DFT results

cuprite (Cu₂O), neutral O self-interstitial (Oᵢ), simulation box of 24 atoms
functional: DFT (PBE)
maximum displacement of a host atom from its unrelaxed position: 0.384 Å

trigonal CdZnO₂ (space group No. 156), neutral F in an interstitial position (Fᵢ), simulation box of 36 atoms
functional: DFT (PBEsol)
maximum displacement of a host atom from its unrelaxed position: 0.178 Å